Computed values

Formula & Case & Functional & Remark & Result \\
\hline
V_O–N pair near the Al2O3/Al0.25Ga0.75N(0001) heterointerface & 1.1 Å deep in a-Al2O3 on N-face Al0.25Ga0.75N (000-1), interface 2 & HISS & one site in one model; the defect moves or rebonds away from this site; not checked against measurements & defect passivation energy with a reservoir of N2 molecules and a mid-gap Fermi level in Al0.25Ga0.75N (negative for an exothermic reaction) -1.43 eV; passivation reaction energy (negative if exothermic) from NH3, releasing 3/2 H2, Fermi level at mid-gap of Al0.25Ga0.75N -0.20 eV \\
O vacancy with added N near the Si4O5N2/Si(001) interface & at a depth of 0.3 Å in amorphous Si4O5N2 from interface 1 & HISS & one site in one model; not checked against measurements & passivation energy relative to N2 molecules (negative if exothermic) with the Fermi level at Si midgap -0.52 eV; energy change on passivation by NH3, giving off 3/2 H2, with the Fermi level at the centre of the silicon band gap (negative if energy is released) 0.71 eV \\